{"formula": "the gas-phase oxidative addition Pt(PF3)3 + CH3CH2I → Pt(C2H5)I(PF3)3", "xc": "PW6B95-D3(BJ)//ωB97X-D3(BJ)", "remark": "the same calculation in ωB97M-V missed its lab check on activation energies; backside and radical paths weren't searched", "ΔH‡(298 K) relative to separated reactants on the singlet surface [kJ mol⁻¹]": 97.9}